First-principles data

- 4H-SiC (P6_3mc), Mg_Si defect, 4H polytype, charge -1, spin 1/2, on the quasi-cubic site of Si, about Cs symmetry, nucleus: C with 4 Si at 1.88 to 1.90 Å, 2.88 Å from the atom with the most spin, mean of 2 alike: r²SCAN on HSE06 geometries (remark: in a test radical the isotropic part was over 25% off the all-electron value) isotropic ¹³C hyperfine coupling constant 15.4 MHz, axial component b of the carbon-13 hyperfine tensor (A∥ = a + 2b) 7.27 MHz